Within r²SCAN, a (1 0 0) slab of Sr-Ag compound SrAg in Pnma (Sr termination above Ag) is found to have a vacuum work function of 2.3 eV.
The (001) surface of CaNi2Si2 in I4/mmm (ending in Ca over Si) was studied in r²SCAN, where its vacuum work function equals 2.5 eV.
Within r²SCAN, a (1 0 0) slab of manganese tetraboride in Pnnm (Mn termination above B) is found to have a vacuum work function of 4.0 eV.
Within r²SCAN, a (101̄1) slab of titanium monophosphide in P6₃/mmc (half a plane of P termination above P and Ti) is found to have a vacuum work function of 4.7 eV.
Within r²SCAN, a (112̄2) slab of Sc-Ga compound Sc₅Ga₃ in P6₃/mcm (Ga termination above 2 Sc) is found to have a vacuum work function of 3.4 eV.
Within r²SCAN, a (0 0 1) slab of Ca-Ga compound Ca₃Ga₅ in Cmcm (CaGa termination above Ca) is found to have a vacuum work function of 3.2 eV.
Within r²SCAN, a (1 0 1) slab of Ta-Au-Al compound Ta₂AuAl in I4/mmm (half a plane of Ta termination above Al) is found to have a vacuum work function of 3.9 eV.
A (101̄1) slab of barium aluminum silicide (Ba₅Al₅Si) in P6̄m2 (BaAl termination above 2 Ba) was studied in r²SCAN, where its vacuum work function equals 2.1 eV.
Within r²SCAN, the (110) surface of DyZn12 in I4/mmm (ending in half a plane of Zn over 2 Zn and DyZn2) is found to have a vacuum work function of 4.3 eV.
Within r²SCAN, a (1 0 1) slab of lutetium iron silicide (LuFe₂Si₂) in I4/mmm (half a plane of Lu termination above Fe) is found to have a vacuum work function of 3.5 eV.
A (1 0 0) slab of Y-Pt-Al compound YPtAl₂ in Cmcm (YPtAl₂ termination above YPtAl₂) was studied in r²SCAN, where its vacuum work function equals 4.2 eV.
A (0 1 1) slab of barium tin oxide (Ba₃SnO) in Imma (Ba termination above O) was studied in r2SCAN+rVV10, where its vacuum work function equals 2.0 eV.
The (100) surface of CoV2S4 in C2/m (ending in half a plane of Co over S) was studied in r²SCAN, where its vacuum work function equals 4.6 eV.
A (101̄0) slab of Hf-Rh-Ga compound HfRhGa in P6̄2m (Ga termination above Rh) was studied in r²SCAN, where its vacuum work function equals 4.7 eV.
The (110) surface of LaCo5 in Imma (ending in Co over Co and LaCo2) was studied in r²SCAN, where its vacuum work function equals 3.9 eV.
Within r²SCAN, a (1 1 1) slab of CsCl-type CoTi (half a plane of Co termination above Ti) is found to have a vacuum work function of 3.6 eV.
Within r²SCAN, the (100) surface of Fe2Pd3Au in P4/mmm (ending in Fe2Au over 3 Pd) is found to have a vacuum work function of 4.4 eV.
A (0 0 1) slab of Eu-Ga compound EuGa in C2/m (Eu termination above Eu and 2 Ga) was studied in r²SCAN, where its vacuum work function equals 2.7 eV.
Within r²SCAN, a (1 0 1) slab of T′-neodymium cuprate (O termination above Nd) is found to have a vacuum work function of 4.6 eV.
Within r²SCAN, a (1 1 0) slab of skutterudite Ru₄LaP₁₂ (half a plane of P termination above 2 P) is found to have a vacuum work function of 4.9 eV.
Within r²SCAN, a (1 0 1) slab of Fe₆GeSi in P4/mmm (half a plane of Fe termination above 2 Fe, 2 Fe and GeSi) is found to have a vacuum work function of 4.1 eV.
A (0001) slab of Ca-Pt-Ga compound CaPt₃Ga₂ in P6/mmm (3 Pt termination above CaGa₂) was studied in r²SCAN, where its vacuum work function equals 5.0 eV.
Within r²SCAN, the (100) surface of SrNiGe in Pnma (ending in Ge over Sr) is found to have a vacuum work function of 3.0 eV.
A (1 0 0) slab of C1b NiMnSb (Ni termination above MnSb) was studied in r²SCAN, where its vacuum work function equals 3.9 eV.
A (1 0 0) slab of RhNiLaSbP in P4/nmm (RhNiLaSbP termination above RhNiLaSbP) was studied in r²SCAN, where its vacuum work function equals 4.0 eV.
A (1 0 0) slab of zirconium iridium nitride (Zr₄Ir₂N) in Fd3̄m (4 Zr termination above Zr) was studied in r²SCAN, where its vacuum work function equals 3.5 eV.
Within r²SCAN, a (1 0 1) slab of V₂CsOS₂ in P4/mmm (S termination above CsV) is found to have a vacuum work function of 3.5 eV.
Within r²SCAN, a (112̄1) slab of La-Pd-Zn-In compound La₃Pd₂ZnIn₃ in P6̄2m (2 Pd termination above 2 La) is found to have a vacuum work function of 3.2 eV.
The (001) surface of Y4Pd3Ge in Pmm2 (ending in Y over Pd, Pd, Y and Y) was studied in r²SCAN, where its vacuum work function equals 3.0 eV.
A (011̄2) slab of La₈Ge₃Se₅ in R3̄m (La₄Ge₂Se₂ termination above La₄GeSe₃) was studied in r2SCAN+rVV10, where its vacuum work function equals 3.1 eV.
A (1 0 0) slab of Mg-Pd-Ag-Ga compound MgPdAgGa in F4̄3m (PdAg termination above MgGa) was studied in r²SCAN, where its vacuum work function equals 4.4 eV.
A (0001) slab of Ni-Pt compound Ni₃Pt₄ in R3 (Ni₃Pt₄ termination above Ni₃Pt₄) was studied in r²SCAN, where its vacuum work function equals 5.3 eV.